## Si2CGe in P3m1, +1.6% biaxial strain in the (0001) plane
DFT (PBEsol) results
e-ph resistivity at 300 K (I ∥ ab): 58.87 μΩ-cm
ρ_c (phonon-limited, 300 K): 159.9 μΩ-cm
electron-phonon coupling constant λ: 0.743
electron mean free path λ (300 K): 3.826 nm